First-principles data

compound	symmetry	functional	orientationally averaged effective hole mass (harmonic average) [m₀]
CsCoS2 (cesium cobalt sulfide)	R3m, #160	PBEsol+SOC	1.886